Within r²SCAN, a (102) slab of tetragonal BaAlGeF [P4/nmm] (terminated by AlF over BaGe) is found to have an isotropic part of the surface stress tensor (positive for tension) of 0.8 N/m.
A (001) slab of orthorhombic Ca$_{5}$Ga$_{2}$N$_{4}$ [Cmce] (terminated by Ga over Ca) was studied in r²SCAN, where its isotropic part of the surface stress tensor (positive for tension) equals 1.7 N/m.
A (100) slab of MgCu2-type SrAl$_{2}$ (terminated by half a plane of Al over Sr) was studied in r²SCAN, where its isotropic part of the surface stress tensor (positive for tension) equals 0.7 N/m.
The (10-1) surface of Ti2Se9 [P-1] (ending in Se over Se and Se) was studied in r2SCAN+rVV10, where its isotropic part of the surface stress tensor (positive for tension) equals 0.1 N/m.
Within r2SCAN+rVV10, a (001) slab of orthorhombic Cs$_{3}$HgBr$_{5}$ [Pnma] (terminated by Br over Cs) is found to have an isotropic part of the surface stress tensor (positive for tension) of 0.1 N/m.
Within r²SCAN, a (01$\bar{1}$2) slab of rhombohedral Ti$_{5}$Ga$_{2}$C$_{3}$ [R$\bar{3}$m] (terminated by Ga over Ti, Ti, C and TiC) is found to have an isotropic part of the surface stress tensor (positive for tension) of 1.6 N/m.
The (101) surface of LiSi2B [P42/nmc] (ending in Li over 2 Si) was studied in r²SCAN, where its isotropic part of the surface stress tensor (positive for tension) equals -0.3 N/m.
A (100) slab of monoclinic CA2 (CaAl$_{4}$O$_{7}$) [C2/c] (terminated by O over Al) was studied in r²SCAN, where its isotropic part of the surface stress tensor (positive for tension) equals -2.7 N/m.
A (10$\bar{1}$2) slab of trigonal CaMg$_{5}$As$_{4}$ [P$\bar{3}$m1] (terminated by Mg over Mg and As) was studied in r²SCAN, where its isotropic part of the surface stress tensor (positive for tension) equals 0.8 N/m.
A (100) slab of half-Heusler CaAuBi (terminated by half a plane of Au over CaBi) was studied in r2SCAN+rVV10, where its isotropic part of the surface stress tensor (positive for tension) equals -0.3 N/m.
Within r2SCAN+rVV10, the (010) surface of In2SiF6 [Fmmm] (ending in 2 F over In2SiF2) is found to have an isotropic part of the surface stress tensor (positive for tension) of 0.1 N/m.
Within r²SCAN, the (100) surface of CrNiB3 [Cmcm] (ending in CrNiB3 over CrNiB3) is found to have an isotropic part of the surface stress tensor (positive for tension) of -0.4 N/m.
Within r²SCAN, a (10$\bar{1}$) slab of monoclinic MnIn$_{2}$Zr$_{2}$S$_{6}$ [C2/m] (terminated by 3 S over MnIn$_{2}$Zr$_{2}$) is found to have an isotropic part of the surface stress tensor (positive for tension) of 0.5 N/m.
A (114) slab of tetragonal AgIn$_{3}$P$_{2}$Te$_{2}$ [P$\bar{4}$m2] (terminated by In over PTe) was studied in r2SCAN+rVV10, where its isotropic part of the surface stress tensor (positive for tension) equals 0.6 N/m.
Within r²SCAN, the (001) surface of K2NiF4-type Ba2RuO4 [I4/mmm] (ending in O over Ba) is found to have an isotropic part of the surface stress tensor (positive for tension) of 1.1 N/m.
A (101) slab of tetragonal PdPt$_{2}$ [I4/mmm] (terminated by half a plane of Pd over Pt) was studied in r²SCAN, where its isotropic part of the surface stress tensor (positive for tension) equals 1.7 N/m.
Within r²SCAN, a (100) slab of tetragonal LaNiPtGa$_{2}$ [P4/nmm] (terminated by LaNiPtGa$_{2}$ over LaNiPtGa$_{2}$) is found to have an isotropic part of the surface stress tensor (positive for tension) of 1.1 N/m.
The (001) surface of K2U3O8(IO3)4 [P-1] (ending in OI (out of O3I) over 2 O (out of O3I) and I) was studied in r²SCAN, where its isotropic part of the surface stress tensor (positive for tension) equals -0.1 N/m.
Within r²SCAN, a (130) slab of orthorhombic Sc$_{6}$AsS$_{4}$ [Cmcm] (terminated by half a plane of ScAs over Sc) is found to have an isotropic part of the surface stress tensor (positive for tension) of 1.6 N/m.
Within r²SCAN, the (101) surface of YRh4Si2 [Pnma] (ending in Si over Rh) is found to have an isotropic part of the surface stress tensor (positive for tension) of 1.4 N/m.
Within r²SCAN, a (10$\bar{1}$1) slab of trigonal HfNbGaC [P$\bar{3}$m1] (terminated by half a plane of C over Ga) is found to have an isotropic part of the surface stress tensor (positive for tension) of 0.7 N/m.
Within r²SCAN, the (001) surface of CoNi2 [Immm] (ending in Ni over Co) is found to have an isotropic part of the surface stress tensor (positive for tension) of 2.0 N/m.
Within r²SCAN, a (11$\bar{2}$0) slab of 2H-silver indium oxide (terminated by AgInO$_{2}$ over AgInO$_{2}$) is found to have an isotropic part of the surface stress tensor (positive for tension) of 0.3 N/m.
Within r²SCAN, a (210) slab of orthorhombic TaCoSi [Pnma] (terminated by Si over Ta) is found to have an isotropic part of the surface stress tensor (positive for tension) of 2.9 N/m.
A (001) slab of orthorhombic Ti$_{3}$CO$_{2}$ [Fddd] (terminated by half a plane of Ti$_{2}$O$_{2}$ over Ti$_{2}$CO) was studied in r²SCAN, where its isotropic part of the surface stress tensor (positive for tension) equals 1.1 N/m.
Within r²SCAN, the (011) surface of Sc5AsSe4 [Immm] (ending in half a plane of Sc over Se, Sc, Se, Sc and As) is found to have an isotropic part of the surface stress tensor (positive for tension) of 0.8 N/m.
Within r²SCAN, a (10$\bar{1}$1) slab of hexagonal lanthanum trifluoride (LaF$_{3}$) [P6$_{3}$/mmc] (terminated by F over 2 F) is found to have an isotropic part of the surface stress tensor (positive for tension) of 1.1 N/m.
Within r²SCAN, the (0001) surface of Sc2AsSe [R-3m] (ending in half a plane of Se over Sc) is found to have an isotropic part of the surface stress tensor (positive for tension) of -0.1 N/m.
Within r²SCAN, a (110) slab of α-Gd$_{2}$NCl$_{3}$ (terminated by half a plane of Cl over Cl, pattern: 1 of 2 that end so) is found to have an isotropic part of the surface stress tensor (positive for tension) of 0.3 N/m.
Within r²SCAN, a (10$\bar{1}$1) slab of trigonal SrAl$_{2}$Ge$_{2}$ [P$\bar{3}$m1] (terminated by Al over Ge) is found to have an isotropic part of the surface stress tensor (positive for tension) of 0.4 N/m.
Within r²SCAN, a (021) slab of C49 zirconium disilicide (terminated by Si over Si and Zr) is found to have an isotropic part of the surface stress tensor (positive for tension) of 1.7 N/m.
Within r²SCAN, a (102) slab of tetragonal YPdGa$_{2}$Al$_{4}$ [P4/mmm] (terminated by Al over Ga) is found to have an isotropic part of the surface stress tensor (positive for tension) of 1.3 N/m.